AlGa3InAs5 (space group P1, no. 1), Ga_As^0 (next to 1 Al, 2 Ga and 1 In), 30-atom supercell by GGA-PBE (remark: doubtful) -> cell spin magnetic moment 0.155 μ_B, max. atomic spin moment ms 0.017 μ_B
ordered Ge0.875Si0.125 (space group Pmn21, no. 31), v_Ge^0 (site 2 of 7), 32-atom supercell by LDA -> cell spin magnetic moment 0.000 μ_B, max. atomic spin moment ms 0.000 μ_B
Al4GeO8 (space group C2/m, no. 12), v_Al^0 (4-fold site), 26-atom supercell by r²SCAN -> cell spin magnetic moment 3 μ_B, max. atomic spin moment ms 0.680 μ_B
GeBi2Te4, Br substituting for Te (3-fold site) in a sheet, 1 in 16 by LDA (remark: doubtful) -> cell spin magnetic moment 0.000 μ_B, max. atomic spin moment ms 0.000 μ_B
Al2GaInO6 (space group R3, no. 146), Sn_In, substituted fraction x = 1/4 by GGA-PBEsol (remark: doubtful) -> cell spin magnetic moment 0.481 μ_B, max. atomic spin moment ms 0.159 μ_B
ordered WS1.5Se0.5 (space group P-6m2, no. 187), v_W^0 (site 3 of 3), 36-atom supercell by r2SCAN+rVV10 (remark: doubtful: the moment doesn't fit the electron count, so bands are partly filled on this k-mesh) -> cell spin magnetic moment 0.724 μ_B, max. atomic spin moment ms 0.094 μ_B
AlGaCu2O4 (space group P-3m1, no. 164), Cd_Ga, substituted fraction x = 1/4 by revPBE -> cell spin magnetic moment 0.997 μ_B, max. atomic spin moment ms 0.084 μ_B
MgTe (space group F-43m), Sb substituting for Mg, 12.5% Sb by HSE06+D3(BJ) (remark: doubtful) -> cell spin magnetic moment 0.250 μ_B, max. atomic spin moment ms 0.048 μ_B
vanadium(IV) fluoride, Mo_V in a sheet, substituted fraction x = 1/4 by r²SCAN -> cell spin magnetic moment 5 μ_B, max. atomic spin moment ms 1.357 μ_B
BiNb2TaO10 (space group Amm2, no. 38), Hf_Nb (site 1 of 2), substituted fraction x = 1/4 by GGA-PBEsol -> cell spin magnetic moment 0.999 μ_B, max. atomic spin moment ms 0.168 μ_B
pyrochlore cadmium pyroantimonate, v_Sb^0, 44-atom supercell by r²SCAN -> cell spin magnetic moment 5 μ_B, max. atomic spin moment ms 0.762 μ_B
PbLi4Se2I2 (space group P4/mmm, no. 123), Te_I (8-fold site), substituted fraction x = 1/8 by MS2 (remark: doubtful) -> cell spin magnetic moment 1 μ_B
ordered MgTe0.25Se0.75 (space group P-43m, no. 215), Sb_Se, substituted fraction x = 1/12 by LDA -> cell spin magnetic moment 1 μ_B, max. atomic spin moment ms 0.222 μ_B
Al2GaIn2P5 (space group Cm, no. 8), v_P^0 (next to 2 Al and 2 Ga), 30-atom supercell by PBE+D3 (remark: doubtful) -> cell spin magnetic moment 0.288 μ_B, max. atomic spin moment ms 0.029 μ_B
NbTaNa2O6 (space group R3, no. 146), v_Na^0 (site 2 of 2), 40-atom supercell by GGA-PBE (remark: doubtful) -> cell spin magnetic moment 0.122 μ_B, max. atomic spin moment ms 0.009 μ_B
ordered In0.5Al0.5N (space group P3m1, no. 156), v_N^0 (next to 3 Al and 1 In), 36-atom supercell by GGA-PBE (remark: doubtful) -> cell spin magnetic moment 0.481 μ_B, max. atomic spin moment ms 0.053 μ_B